face-centered cubic Au(111)/orthorhombic As2O5(101) interface
functional: r²SCAN+rVV10
shortest nearest-neighbour distance across the interface: 2.18 Å
interfacial dipole: -1.08 eV

Pnma PtSi(101) on Pm-3m HoMg(110)
functional: r²SCAN+rVV10
work of separation W_sep: 3.49 J m⁻²
shortest nearest-neighbour distance across the interface: 2.63 Å
ΔΦ (PtSi relative to HoMg): 1.28 eV